low-density amorphous structure of InGaZnO4 at 5.53 grams per cubic centimetre, O atom (bonded to 2 In and 1 Ga; 3.75 Å from the defect) at an O vacancy (charge 0; the missing O was bonded to 2 In and 1 Ga; nearest metals In at 1.9 Å, In at 2.0 Å, Ga at 2.9 Å, Zn at 3.9 Å and Zn at 4.0 Å); r²SCAN (remark: such values missed their lab check; a learned potential made the glass); quadrupole coupling C_Q of ¹⁷O 5.21 MHz; field-gradient asymmetry η 0.31
amorphous In-Ga-Zn-O (In:Ga:Zn = 1:4:1), O atom (bonded to 2 In and 2 Ga; 2.92 Å from the defect) at interstitial H (charge -1; as a hydroxyl; nearest metals Ga at 2.6 Å, In at 2.7 Å, In at 2.8 Å, In at 2.9 Å and Zn at 2.9 Å); LAK on r²SCAN geometries (remark: such values missed their lab check; a learned potential made the glass; metals trap two of the electrons, and in HSE06 such forms are almost never as stable as charge +1; includes a lasting rearrangement of the glass); quadrupole coupling C_Q of ¹⁷O -3.32 MHz
amorphous In2O3, O atom (neighbours In at 2.17 Å (which has 5 O), In at 2.22 Å (5 O), In at 2.28 Å (4 O), In at 2.32 Å (6 O); 3.64 Å from the defect) at an O vacancy (charge 0; the missing O was bonded to 3 In; nearest metals In at 1.5 Å, In at 1.8 Å, In at 3.0 Å, In at 3.6 Å and In at 3.7 Å); HSE06 on r²SCAN geometries (remark: such values missed their lab check; a learned potential made the glass; the sign means little, as η is near 1); quadrupole coupling C_Q of ¹⁷O -1.47 MHz; field-gradient asymmetry η 0.72
amorphous In-Ga-Zn-O (In:Ga:Zn = 2:1:2), O atom (bonded to 2 Ga and 2 Zn; 2.91 Å from the defect) at an O vacancy holding two H (charge +2; as one H on metal and a hydroxyl; the missing O was bonded to 3 In and 1 Ga; nearest metals Ga at 1.8 Å, In at 2.3 Å, In at 2.5 Å, In at 2.5 Å and Ga at 3.6 Å); r²SCAN (remark: such values missed their lab check; a learned potential made the glass); quadrupole coupling C_Q of ¹⁷O 4.23 MHz; field-gradient asymmetry η 0.77
a-InZnO (In:Zn = 1:3), O atom (bonded to 1 In and 3 Zn at 1.98 to 2.20 Å), defect-free, quenched sample 2; HSE06 on r²SCAN geometries (remark: such values missed their lab check; a learned potential made the glass); quadrupole coupling C_Q of ¹⁷O -4.63 MHz
amorphous In-Ga-Zn oxide (In:Ga:Zn = 2:2:1), O atom (bonded to 1 In and 2 Ga at 1.85 to 2.08 Å), defect-free, quenched sample 4; r²SCAN (remark: such values missed their lab check; a learned potential made the glass); quadrupole coupling C_Q of ¹⁷O 2.73 MHz; field-gradient asymmetry η 0.63
amorphous In-Ga-Zn-O (In:Ga:Zn = 1:2:1), O atom (neighbours Ga at 1.86 Å (which has 5 O), Zn at 1.95 Å (4 O), In at 2.08 Å (5 O); 3.62 Å from the defect) at an O vacancy holding one H (charge -1; as H on metal; the missing O was bonded to 1 In, 2 Ga and 1 Zn; nearest metals Zn at 1.8 Å, In at 2.2 Å, Ga at 2.4 Å, Ga at 3.1 Å and Zn at 3.4 Å); r²SCAN (remark: such values missed their lab check; a learned potential made the glass; it may ionize in a larger cell; metals trap two of the electrons, and in HSE06 such forms are almost never as stable as charge +1); quadrupole coupling C_Q of ¹⁷O 4.10 MHz; field-gradient asymmetry η 0.19
amorphous In-Ga-Zn-O (In:Ga:Zn = 3:2:1), O atom (bonded to 1 In, 2 Ga and 1 Zn; 3.13 Å from the defect) at an O vacancy (charge +2; the missing O was bonded to 2 In and 2 Ga; nearest metals In at 2.2 Å, Ga at 2.2 Å, Ga at 2.3 Å, In at 2.4 Å and In at 3.0 Å); HSE06 on r²SCAN geometries (remark: such values missed their lab check; a learned potential made the glass; includes a lasting rearrangement of the glass); quadrupole coupling C_Q of ¹⁷O 3.25 MHz